Computed values

r2SCAN predicts that CsPt$_5$Ga$_8$ intermetallic (No. 123) has a crystal density of 9.64 g/cm³, an E$_{hull}$ (compound itself excluded from the hull) of 63 meV per atom, an E$_{coh}$ per atom of 4.25 eV per atom and a DOS at the Fermi level of 0.36 per eV per atom.

r2SCAN gives BaTa2O6 (Pmma) a crystal density of 7.77 g/cm³, an E$_{hull}$ (compound itself excluded from the hull) of 24 meV per atom and an E$_{coh}$ per atom of 7.15 eV per atom. Experimentally, BaTa2O6 (hexagonal, P6/mmm) has a density of 7.65 g/cm³ (experimental density).

r2SCAN predicts that strontium cobalt germanide (SrCoGe$_3$) (No. 107) has a crystal density of 6.45 g/cm³, an E$_{hull}$ (compound itself excluded from the hull) of 36 meV per atom, an E$_{coh}$ per atom of 3.98 eV per atom and a DOS at the Fermi level of 0.38 per eV per atom.

r2SCAN gives thallium scandium oxide (Tl$_3$Sc$_5$O$_{12}$) (No. 6) a crystal density of 7.07 g/cm³, an E$_{hull}$ (compound itself excluded from the hull) of 71 meV per atom and an E$_{coh}$ per atom of 5.64 eV per atom.

r2SCAN+U predicts that K1 Mn1 O9 P3 (No. 188) has a crystal density of 2.81 g/cm³ and an E$_{hull}$ (compound itself excluded from the hull) of -5 meV per atom.

r2SCAN gives La12Ru36Si23C (P-6m2) a crystal density of 8.33 g/cm³, an E$_{hull}$ (compound itself excluded from the hull) of 108 meV per atom, an E$_{coh}$ per atom of 6.06 eV per atom and a DOS at the Fermi level of 0.36 per eV per atom.

r2SCAN gives Sr2Rh4B (I4/mmm) a crystal density of 7.25 g/cm³, an E$_{hull}$ (compound itself excluded from the hull) of 263 meV per atom, an E$_{coh}$ per atom of 4.66 eV per atom and a DOS at the Fermi level of 0.87 per eV per atom.

r2SCAN gives SmInO3 (Pnma) a crystal density of 7.78 g/cm³ and an E$_{hull}$ (compound itself excluded from the hull) of 15 meV per atom.

r2SCAN+rVV10 gives lanthanum bismuth selenide (La$_4$BiSe$_3$) (No. 47) a crystal density of 6.88 g/cm³, an E$_{hull}$ (compound itself excluded from the hull) of 36 meV per atom, an E$_{coh}$ per atom of 5.44 eV per atom and a DOS at the Fermi level of 0.56 per eV per atom.

r2SCAN predicts that Ag14Sb12O37 (R3) has a crystal density of 7.01 g/cm³, an E$_{hull}$ (compound itself excluded from the hull) of 32 meV per atom and an E$_{coh}$ per atom of 3.86 eV per atom.

r2SCAN predicts that KTa10Nb4S4 (P4/mmm) has a crystal density of 10.53 g/cm³, an E$_{hull}$ (compound itself excluded from the hull) of 14 meV per atom, an E$_{coh}$ per atom of 6.75 eV per atom and a DOS at the Fermi level of 0.69 per eV per atom.

r2SCAN+rVV10 predicts that bismuth niobium selenide (Bi$_6$Nb$_5$Se$_{16}$) (No. 8) has a crystal density of 7.76 g/cm³, an E$_{hull}$ (compound itself excluded from the hull) of 23 meV per atom, an E$_{coh}$ per atom of 4.12 eV per atom and a DOS at the Fermi level of 0.42 per eV per atom.

r2SCAN predicts that Cr2TiN2H (P-3m1) has a crystal density of 5.68 g/cm³, an E$_{hull}$ (compound itself excluded from the hull) of 90 meV per atom, an E$_{coh}$ per atom of 4.77 eV per atom and a DOS at the Fermi level of 0.40 per eV per atom.

r2SCAN+rVV10 predicts that Cl6 Te1 Tl2 (No. 225) has a crystal density of 4.97 g/cm³, an E$_{hull}$ (compound itself excluded from the hull) of -45 meV per atom and an E$_{coh}$ per atom of 2.71 eV per atom.

r2SCAN predicts that monoclinic ZnSiO$_3$ pyroxene has a crystal density of 4.23 g/cm³. As measured, ZnSiO3 (ilmenite, R-3) has a density of 5.253 g/cm³ (X-ray density, powder X-ray diffraction).

r2SCAN+rVV10 gives Ca1 Ge1 O1 Se2 (No. 19) a crystal density of 4.24 g/cm³, an E$_{hull}$ (compound itself excluded from the hull) of 25 meV per atom and an E$_{coh}$ per atom of 4.49 eV per atom.